Calculated properties

With DFT (PBEsol), we obtain for substitutional Li on the Sc site in NaCl-type scandium monosulfide (25% Li-doped) an electronic density of states near the Fermi level (within about 0.4 eV) of 0.273 states/eV per atom.

With hybrid DFT (HSE06), we obtain for Ga3AlP2As2 (space group Fmm2) a theoretical largest energy gap near the Fermi level of 1.902 eV and a theoretical energy separation between the highest filled and lowest empty states of 1.902 eV.

Calculations on a neutral vacancy on the O sublattice (next to 1 Zn) in cadmium zinc tin oxide (CdZn3SnO6) (space group R3m) (33-site supercell, all Δμ = 0 relative to the elemental phases) with DFT (LDA) (remark: doubtful: it includes the strain energy of another functional's geometry) yield a formation enthalpy of 3.31 eV.

Calculations on a (0001) slab of scandium aluminum silicide (ScAl2Si2) (space group P-3m1) (18.5 Å thick film) with EV93 yield a workfunction of 3.81 eV.

Calculations on LaIn2S4 (space group Cmmm) with PET-OMAD-S (machine-learned potential) yield a mean atomic volume of 23.5 Å³ per atom.

Calculations on InAl3As3Sb (space group P3m1) with DFT (LDA) yield an average electron effective mass of 0.06 m_e.

With DFT (r2SCAN), we obtain for calcium manganese nitride (Ca2MnN3) (space group P-1) (remark: doubtful) a lowest q = 0 optical phonon frequency ν_opt (minus sign if imaginary) of 124.2 1/cm.

With HISS, we obtain for a (101) slab of Hf3Ru2Pd intermetallic (space group P4/mmm) (12.1 Å thick film) an electronic density of states near the Fermi level (within about 0.2 eV) of 0.421 states/eV per atom.

With rev-vdW-DF2, we obtain for Pd2CuAl3 intermetallic (space group P4/mmm) an electronic density of states near the Fermi level (within about 0.2 eV) of 0.281 states/eV per atom.

Calculations on Mg3Cd2BeS3Te3 (space group Cm) with DFT (PBEsol) yield a direction-averaged hole mass mh (harmonic mean) of 0.653 m_e, a median of the optical transition energies of 5.136 eV and a mixing enthalpy with respect to Cm Cd5BeS3Te3 and Cm Mg5BeS3Te3 of 28.93 meV/atom.

With PET-MAD-S 1.6 (machine-learned potential), we obtain for a neutral In-on-Rh antisite in RhIn2 (space group I4/mcm) (24-atom cell, Rh-rich) (remark: doubtful) a formation enthalpy of 2.97 eV.

Calculations on Mg4MnPd5 intermetallic (space group P4/mmm) with HSE12s (remark: not the ground state) yield a spin polarization ratio near the Fermi energy of 0.69 % and a highest spin moment of any atom of 4.558 Bohr magnetons.

With PET-OMAD-S (machine-learned potential), we obtain for a (110) slab of Y3Au2Zn intermetallic (space group P4/mmm) (10.1 Å thick film) a surface energy of 0.98 J/m2.

Calculations on a neutral vacancy on the Ga sublattice (site 4 of 4) in In4Ga4SSe7 (space group P1) (32-site supercell, all Δμ = 0 relative to the elemental phases) with r²SCAN+D3(BJ) yield a formation enthalpy of 2.60 eV.

With DFT (r2SCAN), we obtain for a (11-20) slab of molybdenum cobalt nickel silicide (Mo3Co2NiSi3) (space group P3m1) (5.7 Å thick film) a theoretical energy gap of 0.00 eV.

With PET-OMAD-S (machine-learned potential), we obtain for substitutional Mo on the Ti site (next to 6 Al, 2 Cu and 4 Ti) in Ti6CuAl5 intermetallic (space group Cmmm) (1-in-18 replacement) a substitution energy of 0.23 eV.

With DFT (LDA), we obtain for MoV4SSe9 (space group R3m) an electronic density of states near the Fermi level (within about 0.4 eV) of 0.395 states/eV per atom, a spin polarization ratio near the Fermi energy of -24.46 % and a highest spin moment of any atom of 1.115 Bohr magnetons.

With AM05, we obtain for Co3Ni4Cu intermetallic (space group P4mm) an electronic density of states near the Fermi level (within about 0.4 eV) of 1.220 states/eV per atom, a spin polarization ratio near the Fermi energy of -60.62 % and a highest spin moment of any atom of 1.672 Bohr magnetons.

Calculations on a (100) slab of Ba3Sr intermetallic (space group C2/m) (9.2 Å thick film) with r²SCAN+D3(BJ)+SOC (remark: doubtful: it includes the strain energy of another functional's geometry) yield a surface energy of 0.36 J/m2.

Calculations on a (100) slab of Ta6WMo intermetallic (space group I4/mmm) (9.1 Å thick film) with r²SCAN+SOC yield a workfunction of 4.79 eV.

With DFT (r2SCAN), we obtain for a neutral vacancy on the Hf sublattice in hafnium aluminum nitride (Hf2AlN) (space group R-3m) (supercell size: 28 atoms) a mean radial displacement of the defect's first coordination shell (positive outward) of 0.082 Å and a maximum change in position of a host atom of 0.117 Å.

With hybrid DFT (HSE06), we obtain for the (010) surface of InAl3P3As (space group Cm) (7.9 Å film) a ⟨dNN⟩ of 2.372 Å, a height difference between the highest and lowest nuclei in the film of 6.537 Å and a shortest interatomic contact of 2.319 Å.

With SevenNet-l3i5 (machine-learned potential), we obtain for Zr2AgAl2 intermetallic (space group P4/mbm) (remark: doubtful: it relaxed to a cell whose proportions differ from the given one's by over 8%) a c44 of 59.65 GPa, a polycrystalline Poisson's ratio ν (Hill average) of 0.306, an aggregate compressional wave velocity VP of 5.056 km/s, an aggregate shear-wave velocity VS of 2.674 km/s and a Debye characteristic temperature from elastic data of 329.8 K.

Calculations on germanium (101) (space group P4_2/mnm) (H-terminated 9.7 Å slab) with r²SCAN+D3(BJ) (remark: doubtful: it includes the strain energy of another functional's geometry) yield a surface energy γ relative to the bulk crystal and gas-phase H2 of 0.351 J/m2.

With r²SCAN+SOC, we obtain for a (001) slab of ZrAg4 intermetallic (space group Immm) (14.5 Å thick film) (remark: doubtful: it includes the strain energy of another functional's geometry) a surface energy of 0.96 J/m2.

With OFR2, we obtain for BaGeP2 (space group I-42d) an average electron effective mass of 0.37 m_e.

Calculations on RbGeSbBr6 (11-20) (space group P312) (10.8 Å thick film) with PBEsol+D3(BJ) yield a valence band maximum below the vacuum level of 6.03 eV.

With SOGGA, we obtain for substitutional Ru on the Rh site in ScHfIrRh intermetallic (space group F-43m) (1-in-8 replacement) an electronic density of states near the Fermi level (within about 0.4 eV) of 0.614 states/eV per atom.

Calculations on calcium lead molybdenum oxide (CaPbMoO5) (space group Imm2) with hybrid DFT (HSE06) yield a median of the optical transition energies of 7.807 eV.

With hybrid DFT (HSE06), we obtain for the (11-20) surface of La2PtAl (space group R3m) (11.3 Å film) a workfunction of 3.24 eV.

With hybrid DFT (HSE06), we obtain for Cl substituting for Se in MgCd3Se2Te2 (space group Amm2) (1 in 8) a theoretical largest energy gap near the Fermi level of 1.534 eV and a theoretical energy separation between the highest filled and lowest empty states of 0.000 eV.

Calculations on a (110) slab of yttrium silver selenide (Y2AgSe) (space group Cmcm) (3.9 Å thick film) with DFT (PBEsol) yield a workfunction of 2.98 eV.